First-principles data

We ran DFT-LDA on CuAu-type CuInS$_{2}$ and found that its shear modulus (Hill average) is 28.62 GPa, its Young's modulus (Hill average) is 77.19 GPa, its elastic constant C11 is 136.2 GPa, its elastic constant C12 is 46.75 GPa, its elastic constant C13 is 72.40 GPa and its elastic constant C33 is 108.3 GPa. When BaCaPt$_{2}$N$_{2}$ (P-4m2, #115) is calculated with PET-MAD-S 1.6 (machine-learned potential), the shear modulus (Hill average) is 42.51 GPa, the Young's modulus (Hill average) is 112.6 GPa, the elastic constant C11 is 284.8 GPa, the elastic constant C12 is 83.04 GPa, the elastic constant C13 is 53.50 GPa and the elastic constant C33 is 115.8 GPa. In the lab, TiAl3 (DO_22, I4/mmm) shows a Young's modulus of 216 GPa (298 K). In the lab, TiAl3 (I4/mmm) shows a Poisson's ratio of 0.18. In the lab, TiAl3 (tI8, I4/mmm) shows a shear modulus of 93 GPa (polycrystal, average of single-crystal constants). When D019 TiAl$_{3}$ is calculated with PET-OMAD-S (machine-learned potential), the shear modulus (Hill average) is 62.06 GPa, the Young's modulus (Hill average) is 153.1 GPa, the energy relative to the I4/mmm structure is 61.41 meV/atom, the Poisson's ratio (Hill average) is 0.233, the longitudinal speed of sound in a polycrystal is 7.175 km/s and the transverse speed of sound in a polycrystal is 4.231 km/s. When HfTaNbC$_{2}$ (Imm2, #44) is calculated with MACE-MPA-0 (machine-learned potential), the shear modulus (Hill average) is 122.8 GPa, the Young's modulus (Hill average) is 307.6 GPa, the Poisson's ratio (Hill average) is 0.252, the longitudinal speed of sound in a polycrystal is 5.677 km/s, the transverse speed of sound in a polycrystal is 3.267 km/s and the elastic Debye temperature is 450.9 K. When B$_{5}$As$_{2}$Sb$_{3}$ (Imm2, #44) is calculated with PET-OMat-S (machine-learned potential), the shear modulus (Hill average) is 90.81 GPa, the Young's modulus (Hill average) is 211.9 GPa, the Poisson's ratio (Hill average) is 0.167, the Vickers hardness (empirical estimate) is 13.71 GPa, the longitudinal speed of sound in a polycrystal is 6.307 km/s and the transverse speed of sound in a polycrystal is 3.988 km/s. When Ni$_{3}$In$_{2}$Sn (P6/mmm, #191) is calculated with MACE-MPA-0 (machine-learned potential), the shear modulus (Hill average) is 50.73 GPa, the Young's modulus (Hill average) is 131.1 GPa, the elastic constant C11 is 185.2 GPa, the elastic constant C12 is 86.03 GPa, the elastic constant C13 is 50.33 GPa and the elastic constant C33 is 202.2 GPa. When MgGa2S4 (P-42m) is calculated with PBEsol+D3, the shear modulus (Hill average) is 23.97 GPa, the Young's modulus (Hill average) is 62.25 GPa, the elastic constant C11 is 76.30 GPa, the elastic constant C12 is 56.17 GPa and the elastic constant C13 is 35.74 GPa. We ran PET-OMat-S (machine-learned potential) on CoNiCuSn$_{2}$ (P3m1, #156) and found that its shear modulus (Hill average) is 48.63 GPa, its Young's modulus (Hill average) is 128.7 GPa, its elastic constant C11 is 194.3 GPa, its elastic constant C12 is 111.7 GPa, its elastic constant C13 is 67.81 GPa and its elastic constant C33 is 210.6 GPa. When Ba$_{2}$Ca$_{2}$Zn$_{2}$BiAs$_{3}$ (Cm, #8) is calculated with MACE-MPA-0+D3(BJ) (machine-learned potential), the shear modulus (Hill average) is 21.77 GPa, the Young's modulus (Hill average) is 56.10 GPa, the highest zone-centre vibration of the computed cell is 228.7 cm⁻¹, the energy of mixing from BaCaZnBi2 and BaCaZnAs2 in the Cmc21 structure is 39.77 meV/atom, the Poisson's ratio (Hill average) is 0.289 and the longitudinal speed of sound in a polycrystal is 3.646 km/s. When Rh$_{2}$Sn$_{3}$Pb (Fmm2, #42) is calculated with PET-OMat-S (machine-learned potential), the shear modulus (Hill average) is 39.81 GPa, the Young's modulus (Hill average) is 105.3 GPa, the Poisson's ratio (Hill average) is 0.322, the longitudinal speed of sound in a polycrystal is 3.856 km/s, the transverse speed of sound in a polycrystal is 1.976 km/s and the elastic Debye temperature is 239.3 K. We ran GGA-PBEsol on Sr$_{3}$Ca$_{5}$N$_{4}$F$_{4}$ (Cm, #8) and found that its shear modulus (Hill average) is 36.01 GPa, its Young's modulus (Hill average) is 90.47 GPa, its highest zone-centre vibration of the computed cell is 492.1 cm⁻¹, its energy of mixing from Sr2NF and Ca2NF in the Fd-3m structure is 19.80 meV/atom, its Poisson's ratio (Hill average) is 0.256 and its longitudinal speed of sound in a polycrystal is 5.423 km/s. We ran PET-OMAD-S (machine-learned potential) on Ti$_{2}$N$_{2}$O (I4/mmm, #139) and found that its shear modulus (Hill average) is 42.41 GPa, its Young's modulus (Hill average) is 117.7 GPa, its elastic constant C11 is 232.8 GPa, its elastic constant C12 is 161.2 GPa, its elastic constant C13 is 136.5 GPa and its elastic constant C33 is 234.4 GPa.